DFT results

## Ti$_5$Ga$_2$ (Imma), (105) slab
DFT (PBEsol) results
surface energy γ: 2.07 J/m²

## CoRhGeO5 (P21/c), (101) surface, no spin
DFT (r2SCAN) results
surface energy γ: 1.98 J/m²

## (C$_{16}$H$_{17}$ONSe)(C$_{16}$H$_{17}$O$_2$N) (P1), (10$\bar{1}$) slab
r2SCAN+D4 results
surface energy γ: 0.09 J/m²

## Ca2AlNbO6 (P21/c), (110) surface
DFT (r2SCAN) results
surface energy γ: 1.41 J/m²